Compound	Case	Method	Remark	Result
α-cristobalite SiO2(101) with 4.9 single silanols per nm²	reaction O-As(OEt)2* + Sb(SiMe3)3 → O-As(OEt)(Sb(SiMe3)2)* + SiMe3(OEt) (ligand swap with a co-reactant; following O-H* + As(OEt)3 → O-As(OEt)2* + EtOH; the grafted As is bonded to one O of the surface), 1.63 nm² cell	r2SCAN+rVV10	not checked against measurements	adsorption energy of the reactant before it reacts (negative values mean binding) -0.82 eV; energy of reaction between isolated reactants and isolated products -0.79 eV; energy of the separated products relative to the separated reactants, at the best site found -0.96 eV; ΔE_rxn from the separated reactants to the adsorbed products, prior to desorption -1.24 eV; product desorption energy 0.45 eV
Ge(110) surface with each topmost Ge atom bonded to one H atom	etch step Cl2(g) → Cl (on a further Ge) + Cl (on the site's own Ge), with the surface's Ge-Ge and Ge-Ge parted, and Ge-H formed (the first reaction of Cl2 near the Ge-Ge chain bond of (*Ge)(*GeH)2GeH), 1.36 nm² cell	RPBE//r2SCAN+rVV10	not checked against measurements	ΔE_ads prior to reaction (< 0 when bound) 0.01 eV; relative energy of the product (separated reactants = 0) -0.92 eV
β-Si3N4(0001) with 6.0 NH2 and 6.0 NH per nm²	reaction N-TaCl4* + N2H4 → N-TaCl3(NHNH2)* + HCl (co-reactant's ligand exchange; following N-H* + TaCl5 → N-TaCl4* + HCl; the grafted Ta is bonded to one N of the surface; one surface proton has also moved), 1.50 nm² cell	RPBE//r2SCAN+rVV10	not checked against measurements	ΔE_ads of the pre-reaction complex (negative when bound) -0.37 eV; E(separated products) − E(separated reactants) at the best site found 0.64 eV
slab of Si(100)-(2×1) with one NH2 and one H bonded to every dimer, NH2 lining one side of the row and H the other	etch step (*Si)2(*SiH)Si(NH2) + H2O(g) → (*Si)2Si(NH2)(OH) + *SiH2 (H2O breaking the Si-Si dimer bond), 1.18 nm² cell	r2SCAN+rVV10	not checked against measurements	ΔE_ads prior to reaction (< 0 when bound) -0.55 eV; relative energy of the product (separated reactants = 0) -1.05 eV